Computed values

According to GGA-PBE, GeZrO3 in Amm2 (on the lattice of GeSnO3) has an average nearest-neighbor distance of 1.950 Å and an average distance from the Zr site to its 6 nearest neighbors of 2.095 Å.
According to rev-vdW-DF2, Ge2 In1 Sb1 Te5 in P3m1 (in the Ge2SbGaTe5 lattice) has an average nearest-neighbor distance of 2.941 Å and an average distance from the In site to its 6 nearest neighbors of 2.998 Å.
According to GGA-PBEsol, O12 Se1 W3 in P4mm (pressurized to 4 GPa) (remark: doubtful) has an average nearest-neighbor distance of 1.779 Å and an average distance from the Se site to its 5 nearest neighbors of 1.761 Å.
According to GGA-PBEsol, Pt1 Si1 Zr1 in Pnma (+3% biaxial strain parallel to (001), zero out-of-plane strain) has an average nearest-neighbor distance of 2.605 Å, a min. Pt–1NN distance of 2.510 Å and a distance from Pt to its farthest first-shell neighbor of 2.620 Å.
At the GGA-PBE level, Al2 Ga1 In1 N4 in I-42m (+6.75% shear deformation between [100] and [001]) shows an average nearest-neighbor distance of 1.942 Å, a min. Ga–1NN distance of 1.950 Å and a distance from Ga to its farthest first-shell neighbor of 1.998 Å.
At the LDA level, tetragonal TlS in I4/mcm (on the lattice of TlSe) shows an average nearest-neighbor distance of 2.767 Å and an average distance from the S site to its 2 nearest neighbors of 2.566 Å.
According to r²SCAN, Hf3 O9 Pb2 Sn1 in P-3m1 (remark: doubtful) has an average nearest-neighbor distance of 2.198 Å and a c of 7.165 Å.
According to PBE+D3(BJ), Mo1 S2 Se2 W1 in P3m1 (+2% biaxial strain parallel to (0001), zero out-of-plane strain) has an average nearest-neighbor distance of 2.462 Å, a min. Mo–1NN distance of 2.421 Å and a distance from Mo to its farthest first-shell neighbor of 2.536 Å.
At the LDA level, In1 N8 Sc1 Y6 in C2/m (uniaxially strained by +2.4% along [001], zero transverse strain) shows an average nearest-neighbor distance of 2.364 Å, a min. N–1NN distance of 2.300 Å and a distance from N to its farthest first-shell neighbor of 2.471 Å.
According to r²SCAN, La1 Mg1 O4 Y1 in I4mm (in the MgLaScO4 lattice) has an average nearest-neighbor distance of 2.045 Å and an Y-site bond distance averaged over the first neighbor shell of 2.184 Å.
According to GGA-PBEsol, B1 ScN (uniaxially strained by +1.5% along [001], zero transverse strain) has an average nearest-neighbor distance of 2.236 Å, a min. Sc–1NN distance of 2.236 Å and a distance from Sc to its farthest first-shell neighbor of 2.270 Å.
According to GGA-PBEsol, ordered Sc0.75In0.25N in Cmmm (+2.4% biaxial strain parallel to (001), zero out-of-plane strain) has an average nearest-neighbor distance of 2.264 Å, a min. N–1NN distance of 2.242 Å and a distance from N to its farthest first-shell neighbor of 2.391 Å.
According to GGA-PBE, Al1 As1 Bi1 Ga1 in Pmm2 (uniaxially strained by +2% along [001], zero transverse strain) has an average nearest-neighbor distance of 2.610 Å, a min. As–1NN distance of 2.556 Å and a distance from As to its farthest first-shell neighbor of 2.580 Å.
At the r²SCAN level, Nb1 O4 Y1 in P2_1 (-3% biaxial strain parallel to (001), zero out-of-plane strain) shows an average nearest-neighbor distance of 2.016 Å, a min. O–1NN distance of 1.946 Å and a distance from O to its farthest first-shell neighbor of 2.381 Å.
At the GGA-PBE level, Ni3Sn4 in C2/m (+1.5% biaxial strain in the (001) plane, other dimensions held) shows an average nearest-neighbor distance of 2.634 Å, a min. Sn–1NN distance of 2.587 Å and a distance from Sn to its farthest first-shell neighbor of 3.034 Å.
According to LDA, As1 In1 in P6_3mc (in the InP lattice) has an average nearest-neighbor distance of 2.524 Å and an average distance from the As site to its 4 nearest neighbors of 2.525 Å.
According to LDA, layered Li2MnO3 in C2/m (uniaxially strained by +1.6% along [010], zero transverse strain) has an average nearest-neighbor distance of 1.921 Å, a min. O–1NN distance of 1.878 Å and a distance from O to its farthest first-shell neighbor of 2.117 Å.
According to GGA-PBEsol, Cu1 Mo2 Ru1 in P4mm (in the Ti2RuCu lattice) has an average nearest-neighbor distance of 2.615 Å and an average distance from the Mo site to its 14 nearest neighbors of 2.827 Å.
According to GGA-PBEsol, Al1 In1 O3 in Pm-3m (in the LaAlO3 lattice) has an average nearest-neighbor distance of 2.043 Å and an average distance from the In site to its 12 nearest neighbors of 2.669 Å.
According to r²SCAN, a sheet of MoS2 (+1.2% biaxial strain in its plane) has an average nearest-neighbor distance of 2.415 Å, a height difference Δz between the highest and lowest atoms of 3.081 Å, a min. S–1NN distance of 2.415 Å and a distance from S to its farthest first-shell neighbor of 2.415 Å.
At the GGA-PBE level, C4 Hf1 Si3 in P3m1 (in the TiSi3C4 lattice) shows an average nearest-neighbor distance of 1.892 Å and an average distance from the Hf site to its 4 nearest neighbors of 2.082 Å.
At the GGA-PBE level, ordered HgS0.5Se0.5 in P3m1 (-3% biaxial strain parallel to (0001), zero out-of-plane strain) shows an average nearest-neighbor distance of 2.577 Å, a min. Se–1NN distance of 2.645 Å and a distance from Se to its farthest first-shell neighbor of 2.664 Å.
At the GGA-PBEsol level, Bi1 Cd1 F1 Sr1 in P4/nmm (in the SrCdSbF lattice) shows an average nearest-neighbor distance of 2.732 Å and an average distance from the Bi site to its 4 nearest neighbors of 2.941 Å.
According to GGA-PBEsol, Nb1 O2 in I4_1/a (+1.5% biaxial strain parallel to (001), zero out-of-plane strain) has an average nearest-neighbor distance of 1.961 Å, a min. Nb–1NN distance of 1.938 Å and a distance from Nb to its farthest first-shell neighbor of 2.188 Å.
At the GGA-PBEsol level, ordered Ga0.5Al0.5As in P2/m (in the GaAlP2 lattice) shows an average nearest-neighbor distance of 2.366 Å and an average distance from the As site to its 4 nearest neighbors of 2.372 Å.
According to PBE+D3(BJ), 2H-VSe2 in P6_3/mmc (in the TaSe2 lattice) has an average nearest-neighbor distance of 2.524 Å and an average distance from the V site to its 6 nearest neighbors of 2.524 Å.
According to GGA-PBE, Al3 Ga3 P5 Sb1 in P3m1 (in the Ga3Al3As5Sb lattice) has an average nearest-neighbor distance of 2.489 Å and an average distance from the P site to its 4 nearest neighbors of 2.494 Å.
At the GGA-PBEsol level, Sb1 Te3 Tl3 in R3m (+4.5% shear deformation between [0001] and [11-20]) shows an average nearest-neighbor distance of 3.008 Å.
At the PBE+D3(BJ) level, Hf1 S1 Se3 Zr1 in P3m1 (+1.5% biaxial strain parallel to (0001), zero out-of-plane strain) shows an average nearest-neighbor distance of 2.645 Å, a min. Hf–1NN distance of 2.676 Å and a distance from Hf to its farthest first-shell neighbor of 2.676 Å.
At the GGA-PBEsol level, Fe7 Mo1 in Im-3m (in the Fe7Co lattice) shows an average nearest-neighbor distance of 2.419 Å and an average distance from the Mo site to its 8 nearest neighbors of 2.419 Å.
According to GGA-PBEsol, a sheet of ZrMoTe4 has an average nearest-neighbor distance of 2.772 Å, a height difference Δz between the highest and lowest atoms of 4.000 Å, an a-axis lattice constant of 3.355 Å, a b-axis length of 6.468 Å and an average distance from the Zr site to its 6 nearest neighbors of 2.874 Å.
According to GGA-PBEsol, an ultrathin sheet of S1 Se1 Sn1 (in the WSSe lattice) has an average nearest-neighbor distance of 2.627 Å, a height difference Δz between the highest and lowest atoms of 3.864 Å and an average distance from the Sn site to its 6 nearest neighbors of 2.681 Å.